We ran DD-PBE0 on HSE06 geometries on Ru incorporated on the In sublattice in cubic In2O3 (defect charge +2, S = 3/2, In position (6 × O, d_avg = 2.18 Å), ~S6 point symmetry) and found that its spin population summed over all In atoms is 0.06 electrons, its spin population summed over all O atoms is 0.76 electrons and its spin population summed over all Ru atoms is 2.18 electrons.
We ran DD-PBE0 on HSE06 geometries on an In monovacancy in zinc-blende InP (space group F-43m) (Q = 0, S = 1/2, point group ~Cs) (remark: a lower, rearranged state exists; the state is in doubt) and found that its spin population summed over all In atoms is 0.62 electrons and its spin population summed over all P atoms is 0.38 electrons.
We ran r2SCAN on HSE06 geometries on In incorporated on the Zn sublattice paired with a Zn monovacancy in B4 ZnO (0 charge state, S = 1/2, symmetry close to C1) and found that its spin population summed over all In atoms is 0.00 electrons, its spin population summed over all O atoms is 0.92 electrons and its spin population summed over all Zn atoms is 0.08 electrons.